Calculations on tetrakis(dimethylamido)molybdenum adsorbed on a full inhibitor layer of butanethiol (bound by BuSH → C4H9S* + ½ H2; 6.1 per nm²) on W (110), bare (slab cell with a surface area of 1.48 nm²) with r²SCAN+rVV10 (remark: not checked against measurements) yield a molecular adsorption energy (negative if bound) of -0.46 eV. Calculations on the reaction O-[C3H9Si]* + Ir(MeCp)(chd) → O-Ir(chd)* + [C3H9Si]MeCp (Ir(MeCp)(chd) = (1,3-cyclohexadiene)(methylcyclopentadienyl)iridium) at a full inhibitor layer of (dimethylamino)trimethylsilane (bound by SiMe3(NMe2) + H* → SiC3H9* + C2H7N; 2.8 per nm²) on a-SiO₂ (4.1 OH/nm²) (at a gas pressure of 10 Pa, in a 1.45 nm² simulation cell) with transition-state theory on ωB97M-V//r²SCAN+rVV10 (remark: not checked against measurements; from a constrained structure, not a true saddle; one patch of a glass that a learned potential made; the slab has a lower form; with estimated vibrations) yield a log10 of the forward rate constant from the adsorbed state (s⁻¹) at 250 °C of -30.1. Calculations on the reaction [C4H9S]* + HfCpCl3 → Cl* + [C4H9S]Hf(C5H5)Cl2 (HfCpCl3 = trichloro(cyclopentadienyl)hafnium) at a full inhibitor layer of butanethiol (bound by BuSH + OH* → C4H9S* + H2O; 3.3 per nm²) on amorphous HfO2 with 6.7 OH per nm² (1.19 nm² cell, gas at 10 Pa) with transition-state theory on r²SCAN+rVV10 (remark: not checked against measurements; from a constrained structure, not a true saddle; in the adsorbed product the ligand only bridges to the surface; one patch of a glass that a learned potential made; the constraint may raise the top; the products lie above the transition state; with estimated vibrations) yield a log10 of the reverse rate constant in s⁻¹ at 250 °C of 9.3. Calculations on the reaction Ru(tmm)(CO)3 → C7H5O3Ru* + H* (by C-H scission; Ru(tmm)(CO)3 = tricarbonyl(trimethylenemethane)ruthenium) at a full inhibitor layer of pinacolborane (bound by HBpin → BC6H12O2* + ½ H2; 2.5 per nm²) on Ru (0001), bare (slab cell with a surface area of 1.57 nm²) with r²SCAN+rVV10 (remark: the inhibitors move aside, over an unknown barrier) yield a transition-state C–H distance (reacting atoms) of 1.65 Å, a transition-state H–Ru distance (reacting atoms) of 1.63 Å and a transition-state C–Ru distance (reacting atoms) of 2.08 Å. Calculations on the reaction Mo(CO)6 → Mo(CO)5* + CO* at a full inhibitor layer of benzenethiol (bound by PhSH → C6H5S* + ½ H2; 2.8 per nm²) on bare TiN(100) (1.78 nm² cell) with optB88-vdW//r²SCAN+rVV10 (remark: not checked against measurements; from a constrained structure, not a true saddle; the inhibitors move aside, over an unknown barrier) yield an energy of the transition state with respect to the separated reactants of 0.75 eV and an increase in TS energy caused by the inhibitor, relative to the uninhibited surface, each at its best site of 1.57 eV. Calculations on the reaction [C5H7O2]* + Ru(chd)(CO)3 → [C5H7O2]Ru(chd)(CO)2* + CO (Ru(chd)(CO)3 = tricarbonyl(1,3-cyclohexadiene)ruthenium) at a full inhibitor layer of acetylacetone (enol) (bound by Hacac → C5H7O2* + ½ H2; 2.7 per nm²), less one molecule per cell, on Cu (111), bare (slab cell with a surface area of 1.48 nm²) with r²SCAN+rVV10 (remark: not checked against measurements) yield a reaction energy to the adsorbed products, relative to the separated reactants of -0.21 eV and a ΔEr for non-interacting reactants going to non-interacting products of 0.73 eV.